Calculated properties

compound  symmetry  functional  E_f [eV atom⁻¹]
CaAs2  P21/m  AM05  -0.78
Cu2MgGeSe4  I-42m  PBEsol  -0.46
AuCuRb2C4  Pmmm  r2SCAN  0.13
Ti3InN  Pm-3m  r2SCAN  -0.98